Relaxed structures from a DFT study of interstitial Zr at the Lomer edge dislocation in Si (Fd-3m)

They can include metastable forms and reference structures, such as a clean host or a free molecule. Learned potentials proposed many of the starting structures, and made any amorphous part.

The defect in the dipole's cell (Si560Zr, charge +2, net moment 0.1 μB), relaxed in r2SCAN:
561
Lattice="19.118 -19.3038 -1.9265 19.1181 19.3038 1.9234 0 0 15.3992" pbc="T T T"
Si 19.221 -17.24 0.002
Si 21.231 -15.858 -0.001
Si 17.441 -15.796 0.013
Si 15.893 -11.679 -0.001
Si 19.632 -11.73 0
Si 23.465 -11.732 -0.002
Si 12.124 -11.561 -0.002
Si 25.441 -10.372 -0.002
Si 10.194 -10.295 -0.001
Si 14.048 -10.295 -0.001
Si 17.781 -10.316 -0.001
Si 21.55 -10.339 -0.002
Si 8.267 -6.474 0
Si 12.104 -6.474 -0.001
Si 15.808 -6.311 -0.001
Si 19.503 -6.197 -0.002
Si 23.349 -6.184 -0.002
Si 27.256 -6.093 -0.002
Si 31.264 -6.031 -0.002
Si 10.187 -5.236 0
Si 6.487 -5.022 0
Si 13.886 -5.02 0
Si 17.558 -4.812 -0.001
Si 21.361 -4.807 -0.002
Si 25.225 -4.757 -0.002
Si 29.203 -4.698 -0.002
Si 33.34 -4.73 -0.003
Zr 29.542 -1.53 -0.003
Si 9 -1.242 -0.001
Si 11.378 -1.242 0.001
Si 5.421 -0.762 0
Si 14.96 -0.76 -0.001
Si 1.567 -0.704 0
Si 18.826 -0.707 -0.001
Si 22.689 -0.674 -0.001
Si 35.956 -0.663 -0.003
Si 26.608 -0.576 -0.002
Si 32.276 -0.441 -0.003
Si 18.869 -18.586 1.925
Si 17.605 -14.458 1.938
Si 21.403 -14.49 1.925
Si 19.549 -13.087 1.93
Si 23.399 -13.131 1.925
Si 15.83 -12.991 1.924
Si 10.188 -9.016 1.924
Si 14.041 -9.012 1.924
Si 17.773 -8.983 1.924
Si 21.538 -8.954 1.926
Si 25.427 -8.948 1.931
Si 29.303 -8.923 1.922
Si 8.259 -7.748 1.925
Si 12.12 -7.747 1.925
Si 15.885 -7.622 1.925
Si 19.615 -7.56 1.925
Si 23.452 -7.573 1.928
Si 27.346 -7.504 1.935
Si 10.187 -3.992 1.925
Si 6.586 -3.723 1.926
Si 13.789 -3.721 1.925
Si 17.359 -3.458 1.924
Si 21.166 -3.441 1.924
Si 25.058 -3.362 1.915
Si 33.524 -3.32 1.904
Si 29.106 -3.239 1.933
Si 8.503 -2.474 1.925
Si 11.873 -2.474 1.926
Si 4.995 -2.094 1.925
Si 15.382 -2.091 1.925
Si 19.168 -2.048 1.926
Si 22.996 -2.02 1.927
Si 35.613 -2.013 1.924
Si 26.931 -1.924 1.941
Si 31.76 -1.758 1.866
Si 7.943 1.9 1.925
Si 12.441 1.9 1.925
Si 3.952 2.027 1.926
Si 16.439 2.025 1.926
Si 20.297 2.055 1.927
Si 24.091 2.103 1.937
Si 27.647 2.433 1.932
Si 31.025 2.456 1.939
Si 10.192 3.118 1.925
Si 14.336 3.349 1.926
Si 6.051 3.35 1.925
Si 18.283 3.441 1.926
Si 22.108 3.468 1.929
Si 25.723 3.696 1.916
Si 32.939 3.726 1.923
Si 29.326 3.966 1.911
Si 8.254 7.487 1.925
Si 12.128 7.49 1.925
Si 16.034 7.575 1.925
Si 19.875 7.564 1.926
Si 23.614 7.614 1.923
Si 27.381 7.739 1.922
Si 10.188 8.931 1.925
Si 14.054 8.94 1.925
Si 17.952 8.96 1.925
Si 21.726 8.979 1.924
Si 25.458 9.004 1.923
Si 23.681 12.991 1.924
Si 16.111 13.14 1.924
Si 19.98 13.108 1.925
Si 18.119 14.502 1.924
Si 21.931 14.489 1.924
Si 34.591 2.16 1.966
Si 19.213 -17.243 3.85
Si 21.225 -15.861 3.849
Si 15.891 -11.679 3.849
Si 12.12 -11.564 3.848
Si 14.044 -10.297 3.849
Si 17.779 -10.317 3.849
Si 12.105 -6.474 3.85
Si 15.812 -6.31 3.849
Si 19.513 -6.194 3.849
Si 23.376 -6.167 3.849
Si 31.285 -6.026 3.837
Si 17.564 -4.812 3.85
Si 33.344 -4.718 3.835
Si 35.933 -0.66 3.85
Si 32.032 -0.503 3.847
Si 25.619 5.003 3.843
Si 33.019 5.025 3.85
Si 29.317 5.218 3.84
Si 23.69 6.297 3.845
Si 27.399 6.459 3.844
Si 31.232 6.467 3.845
Si 21.725 10.315 3.849
Si 25.455 10.288 3.848
Si 14.057 10.376 3.848
Si 17.955 10.351 3.85
Si 16.038 11.74 3.849
Si 19.881 11.74 3.849
Si 23.613 11.678 3.849
Si 12.125 11.824 3.846
Si 22.133 15.844 3.849
Si 18.326 15.872 3.848
Si 20.332 17.258 3.848
Si 17.414 -15.824 3.854
Si 19.633 -11.727 3.853
Si 23.464 -11.733 3.852
Si 25.44 -10.374 3.855
Si 21.551 -10.338 3.852
Si 8.268 -6.475 3.85
Si 27.323 -6.043 3.851
Si 10.188 -5.236 3.85
Si 6.488 -5.023 3.85
Si 13.888 -5.021 3.85
Si 21.376 -4.805 3.851
Si 25.264 -4.738 3.852
Si 29.295 -4.597 3.886
Si 8.999 -1.242 3.85
Si 11.378 -1.242 3.851
Si 5.418 -0.762 3.851
Si 14.961 -0.76 3.85
Si 1.558 -0.705 3.851
Si 18.828 -0.706 3.852
Si 22.698 -0.667 3.854
Si 26.634 -0.544 3.859
Si 7.548 0.551 3.85
Si 12.832 0.551 3.851
Si 3.615 0.674 3.85
Si 16.771 0.673 3.852
Si 20.643 0.713 3.852
Si 24.51 0.766 3.857
Si 34.146 0.796 3.866
Si 28.138 1.208 3.856
Si 30.52 1.23 3.859
Si 10.193 4.578 3.85
Si 6.173 4.746 3.85
Si 14.212 4.746 3.851
Si 18.104 4.81 3.851
Si 21.92 4.819 3.853
Si 8.232 6.042 3.851
Si 12.152 6.043 3.85
Si 16.104 6.173 3.851
Si 19.97 6.199 3.852
Si 18.86 -18.588 5.773
Si 17.596 -14.468 5.773
Si 21.4 -14.492 5.773
Si 19.543 -13.095 5.773
Si 23.397 -13.134 5.774
Si 15.829 -12.991 5.773
Si 10.188 -9.017 5.774
Si 14.041 -9.013 5.774
Si 17.775 -8.982 5.773
Si 21.547 -8.947 5.773
Si 25.44 -8.932 5.775
Si 29.31 -8.916 5.771
Si 8.259 -7.749 5.775
Si 12.12 -7.748 5.775
Si 15.885 -7.623 5.774
Si 19.618 -7.56 5.774
Si 23.462 -7.564 5.775
Si 27.365 -7.482 5.779
Si 10.187 -3.991 5.775
Si 6.582 -3.722 5.775
Si 13.793 -3.72 5.774
Si 17.372 -3.456 5.774
Si 21.198 -3.434 5.774
Si 25.147 -3.34 5.775
Si 33.476 -3.336 5.77
Si 29.316 -3.085 5.773
Si 8.501 -2.475 5.775
Si 11.875 -2.474 5.776
Si 4.989 -2.095 5.775
Si 15.39 -2.092 5.775
Si 19.185 -2.049 5.776
Si 23.042 -2.019 5.776
Si 35.582 -2.015 5.771
Si 27.044 -1.898 5.776
Si 31.592 -1.88 5.758
Si 7.942 1.9 5.775
Si 12.44 1.9 5.776
Si 3.948 2.026 5.775
Si 16.438 2.025 5.776
Si 20.296 2.056 5.776
Si 24.093 2.1 5.778
Si 34.553 2.121 5.783
Si 27.63 2.461 5.771
Si 31.011 2.476 5.776
Si 10.191 3.118 5.775
Si 6.049 3.349 5.775
Si 14.335 3.349 5.776
Si 18.282 3.44 5.776
Si 22.111 3.462 5.777
Si 25.708 3.708 5.772
Si 32.933 3.722 5.773
Si 29.315 3.982 5.77
Si 8.256 7.489 5.776
Si 12.128 7.491 5.775
Si 16.034 7.576 5.775
Si 19.875 7.565 5.776
Si 23.617 7.611 5.772
Si 27.381 7.735 5.77
Si 10.19 8.934 5.775
Si 14.054 8.942 5.775
Si 17.952 8.961 5.775
Si 21.728 8.977 5.773
Si 25.46 9.002 5.772
Si 29.31 9.008 5.773
Si 23.682 12.99 5.774
Si 16.113 13.148 5.77
Si 19.981 13.108 5.774
Si 18.121 14.502 5.772
Si 21.932 14.488 5.774
Si 19.213 -17.244 7.695
Si 21.225 -15.863 7.696
Si 17.413 -15.824 7.691
Si 15.891 -11.679 7.697
Si 19.635 -11.725 7.693
Si 23.467 -11.73 7.697
Si 12.12 -11.564 7.699
Si 25.445 -10.367 7.697
Si 14.045 -10.297 7.699
Si 17.78 -10.317 7.698
Si 21.554 -10.336 7.695
Si 8.268 -6.474 7.7
Si 12.106 -6.473 7.699
Si 15.815 -6.31 7.698
Si 19.519 -6.192 7.698
Si 23.386 -6.163 7.698
Si 27.346 -6.025 7.698
Si 31.278 -6.021 7.698
Si 10.188 -5.236 7.7
Si 6.488 -5.023 7.7
Si 13.89 -5.021 7.699
Si 17.568 -4.812 7.698
Si 21.384 -4.805 7.698
Si 25.278 -4.739 7.698
Si 33.343 -4.732 7.697
Si 29.314 -4.558 7.698
Si 8.998 -1.242 7.699
Si 11.378 -1.242 7.7
Si 5.415 -0.763 7.699
Si 14.963 -0.761 7.699
Si 1.55 -0.706 7.699
Si 18.833 -0.706 7.699
Si 22.709 -0.665 7.698
Si 35.918 -0.662 7.696
Si 26.655 -0.543 7.698
Si 31.982 -0.538 7.697
Si 7.546 0.55 7.699
Si 12.833 0.55 7.7
Si 3.61 0.673 7.699
Si 16.774 0.672 7.7
Si 20.648 0.712 7.7
Si 24.522 0.764 7.699
Si 34.117 0.778 7.696
Si 28.131 1.232 7.697
Si 30.513 1.239 7.697
Si 10.193 4.579 7.7
Si 6.173 4.747 7.699
Si 14.212 4.747 7.7
Si 18.103 4.811 7.7
Si 21.919 4.818 7.7
Si 25.612 5.01 7.698
Si 33.02 5.024 7.697
Si 29.312 5.226 7.697
Si 8.232 6.042 7.7
Si 12.152 6.044 7.7
Si 16.103 6.174 7.7
Si 19.97 6.199 7.7
Si 23.685 6.3 7.699
Si 27.394 6.464 7.698
Si 31.232 6.466 7.697
Si 21.727 10.313 7.699
Si 25.456 10.285 7.698
Si 14.057 10.381 7.697
Si 17.954 10.353 7.698
Si 16.037 11.745 7.696
Si 19.883 11.739 7.699
Si 23.615 11.676 7.699
Si 12.129 11.834 7.698
Si 22.123 15.844 7.699
Si 18.302 15.87 7.699
Si 20.317 17.255 7.698
Si 18.869 -18.586 9.621
Si 17.605 -14.459 9.606
Si 21.402 -14.492 9.619
Si 19.549 -13.088 9.614
Si 23.398 -13.133 9.619
Si 15.83 -12.991 9.622
Si 10.189 -9.016 9.624
Si 14.042 -9.012 9.623
Si 17.776 -8.982 9.621
Si 21.545 -8.95 9.621
Si 25.439 -8.933 9.62
Si 29.31 -8.916 9.624
Si 8.26 -7.749 9.625
Si 12.121 -7.747 9.624
Si 15.887 -7.622 9.623
Si 19.619 -7.56 9.621
Si 23.461 -7.566 9.62
Si 27.364 -7.483 9.616
Si 10.187 -3.991 9.624
Si 6.582 -3.722 9.625
Si 13.793 -3.72 9.623
Si 17.372 -3.456 9.622
Si 21.198 -3.434 9.621
Si 25.147 -3.34 9.62
Si 33.476 -3.337 9.624
Si 29.316 -3.085 9.622
Si 8.501 -2.475 9.624
Si 11.875 -2.474 9.625
Si 4.989 -2.095 9.624
Si 15.39 -2.092 9.624
Si 19.185 -2.049 9.623
Si 23.042 -2.02 9.621
Si 35.582 -2.014 9.621
Si 27.044 -1.898 9.62
Si 31.593 -1.88 9.636
Si 7.942 1.9 9.623
Si 12.441 1.9 9.624
Si 3.948 2.026 9.623
Si 16.438 2.025 9.624
Si 20.296 2.056 9.623
Si 24.093 2.1 9.619
Si 34.552 2.12 9.609
Si 27.63 2.46 9.624
Si 31.011 2.476 9.618
Si 10.191 3.117 9.624
Si 6.049 3.349 9.623
Si 14.335 3.349 9.625
Si 18.282 3.44 9.625
Si 22.11 3.462 9.623
Si 25.708 3.708 9.625
Si 32.933 3.721 9.62
Si 29.315 3.981 9.624
Si 8.258 7.492 9.624
Si 12.129 7.494 9.624
Si 16.033 7.578 9.625
Si 19.874 7.567 9.624
Si 23.616 7.611 9.626
Si 27.381 7.735 9.625
Si 10.192 8.938 9.624
Si 14.054 8.946 9.624
Si 17.951 8.964 9.624
Si 21.727 8.977 9.626
Si 25.46 9.002 9.625
Si 29.31 9.008 9.623
Si 23.681 12.99 9.623
Si 16.115 13.143 9.624
Si 19.98 13.107 9.624
Si 18.118 14.5 9.623
Si 21.931 14.487 9.623
Si 19.221 -17.241 11.543
Si 21.231 -15.859 11.545
Si 17.441 -15.796 11.531
Si 15.893 -11.679 11.546
Si 19.631 -11.731 11.544
Si 23.464 -11.734 11.543
Si 12.124 -11.562 11.548
Si 25.44 -10.374 11.54
Si 10.194 -10.295 11.55
Si 14.047 -10.296 11.548
Si 17.781 -10.317 11.546
Si 21.55 -10.341 11.544
Si 8.268 -6.474 11.549
Si 12.105 -6.473 11.548
Si 15.813 -6.31 11.547
Si 19.513 -6.194 11.546
Si 23.376 -6.168 11.546
Si 27.322 -6.044 11.544
Si 10.188 -5.236 11.549
Si 6.488 -5.022 11.549
Si 13.889 -5.02 11.548
Si 17.565 -4.812 11.547
Si 21.376 -4.805 11.545
Si 25.263 -4.738 11.543
Si 29.295 -4.597 11.51
Si 8.999 -1.242 11.548
Si 11.378 -1.242 11.549
Si 5.418 -0.762 11.548
Si 14.961 -0.76 11.548
Si 1.558 -0.705 11.547
Si 18.828 -0.706 11.546
Si 22.698 -0.667 11.543
Si 35.932 -0.66 11.543
Si 26.634 -0.544 11.536
Si 32.032 -0.503 11.547
Si 7.548 0.551 11.548
Si 12.832 0.551 11.549
Si 3.614 0.674 11.548
Si 16.771 0.673 11.549
Si 20.643 0.713 11.547
Si 24.509 0.766 11.541
Si 34.146 0.796 11.527
Si 28.138 1.208 11.539
Si 30.519 1.229 11.535
Si 10.193 4.579 11.548
Si 6.174 4.747 11.547
Si 14.212 4.747 11.549
Si 18.104 4.811 11.549
Si 21.92 4.819 11.546
Si 33.019 5.024 11.543
Si 8.233 6.043 11.547
Si 12.152 6.044 11.548
Si 16.104 6.174 11.549
Si 19.97 6.199 11.548
Si 31.232 6.466 11.548
Si 21.725 10.315 11.549
Si 25.455 10.288 11.548
Si 19.881 11.741 11.549
Si 23.613 11.678 11.549
Si 22.123 15.844 11.548
Si 18.302 15.87 11.548
Si 20.316 17.255 11.547
Si 31.284 -6.026 11.558
Si 33.343 -4.718 11.56
Si 25.619 5.003 11.554
Si 29.316 5.218 11.555
Si 23.69 6.297 11.553
Si 27.399 6.46 11.552
Si 14.057 10.381 11.551
Si 17.954 10.353 11.551
Si 16.037 11.745 11.552
Si 12.129 11.834 11.55
Si 34.591 2.16 13.427
Si 18.883 -18.578 13.473
Si 17.601 -14.464 13.472
Si 21.403 -14.491 13.471
Si 19.546 -13.091 13.472
Si 23.399 -13.131 13.471
Si 15.832 -12.989 13.472
Si 10.189 -9.015 13.473
Si 14.042 -9.012 13.472
Si 17.773 -8.983 13.471
Si 21.538 -8.955 13.469
Si 25.427 -8.948 13.464
Si 29.303 -8.923 13.473
Si 8.259 -7.748 13.474
Si 12.121 -7.747 13.474
Si 15.886 -7.622 13.473
Si 19.615 -7.56 13.471
Si 23.452 -7.574 13.467
Si 27.346 -7.504 13.46
Si 10.187 -3.992 13.474
Si 6.585 -3.722 13.475
Si 13.789 -3.721 13.473
Si 17.359 -3.458 13.472
Si 21.166 -3.441 13.471
Si 25.057 -3.362 13.48
Si 33.524 -3.32 13.49
Si 29.105 -3.24 13.462
Si 8.503 -2.474 13.474
Si 11.873 -2.474 13.475
Si 4.995 -2.094 13.474
Si 15.383 -2.091 13.473
Si 19.168 -2.048 13.473
Si 22.996 -2.021 13.469
Si 35.613 -2.012 13.469
Si 26.93 -1.924 13.455
Si 31.76 -1.758 13.528
Si 7.944 1.9 13.473
Si 12.441 1.9 13.474
Si 3.952 2.027 13.472
Si 16.439 2.025 13.474
Si 20.297 2.055 13.472
Si 24.09 2.104 13.461
Si 27.646 2.433 13.463
Si 31.025 2.456 13.455
Si 10.192 3.118 13.473
Si 14.336 3.349 13.474
Si 6.051 3.35 13.472
Si 18.283 3.441 13.474
Si 22.108 3.468 13.471
Si 25.723 3.696 13.481
Si 32.939 3.726 13.47
Si 29.326 3.966 13.484
Si 8.255 7.488 13.472
Si 12.128 7.491 13.474
Si 16.034 7.576 13.474
Si 19.875 7.564 13.474
Si 23.614 7.614 13.474
Si 27.381 7.739 13.473
Si 10.19 8.933 13.473
Si 14.054 8.942 13.474
Si 17.952 8.961 13.475
Si 21.726 8.979 13.474
Si 25.458 9.004 13.474
Si 23.681 12.992 13.473
Si 16.113 13.148 13.479
Si 19.98 13.109 13.474
Si 18.12 14.503 13.475
Si 21.931 14.489 13.473
Si 7.55 0.552 15.399
Si 12.832 0.551 15.399
Si 3.62 0.677 15.399
Si 16.771 0.674 15.4
Si 20.64 0.716 15.399
Si 24.475 0.794 15.399
Si 34.276 0.915 15.396
Si 28.15 1.195 15.397
Si 30.585 1.216 15.396
Si 10.193 4.578 15.399
Si 6.173 4.746 15.398
Si 14.213 4.746 15.4
Si 18.105 4.81 15.4
Si 21.921 4.817 15.399
Si 25.617 5.007 15.398
Si 33.025 5.024 15.396
Si 29.317 5.226 15.397
Si 8.232 6.042 15.398
Si 12.152 6.043 15.399
Si 16.105 6.173 15.399
Si 19.971 6.198 15.4
Si 23.688 6.299 15.399
Si 27.397 6.463 15.397
Si 31.237 6.467 15.397
Si 21.724 10.316 15.399
Si 25.454 10.289 15.398
Si 14.056 10.375 15.4
Si 17.955 10.351 15.399
Si 16.037 11.74 15.399
Si 19.881 11.741 15.399
Si 23.612 11.679 15.398
Si 12.125 11.824 15.402
Si 22.133 15.844 15.398
Si 18.326 15.872 15.399
Si 20.332 17.258 15.397
